With r²SCAN+rVV10//rev-vdW-DF2, we obtain for Al(CH3)F2(ads) on NiAl(110) with Al/Ni termination (remark: the same calculation in rev-vdW-DF2 missed its lab check) an adsorption energy E_ads (negative = bound) of -2.04 eV and a formation energy w.r.t. Al(s) + CH4(g) + HF(g) + H2(g) of -4.07 eV.

Calculations on Me2S2 adsorbed on hydroxylated α-Al2O3(0001), with 15.3 bridging OH per nm² (associative (non-dissociative) adsorption at 0.73 nm⁻²) with rev-vdW-DF2//r²SCAN+rVV10 (remark: not checked against measurements) yield an adsorption energy (negative if bound) of -0.53 eV.